Compound; Symmetry; Method; E_f [eV per atom]
monoclinic La1 O4 Sc1 Sr1; C2/m; r2SCAN; -3.6
cubic Ga2 Li1 Ru1; Fm-3m; r2SCAN; -0.4
triclinic Cl6 Fe1 W1; P1; r2SCAN+U+rVV10; -1.1
orthorhombic Br2 H6 N2 Ni1; Imm2; r2SCAN+rVV10; -0.5
orthorhombic Al1 Ca1 F5; C2221; PBE; -3.7
MnOF; Pmn21; r2SCAN+U; -2.3
Li4Mn3Ge2P6; C222; r2SCAN; -0.4
hexagonal Na1 Nb1 S2; P63/mmc; r2SCAN; -1.4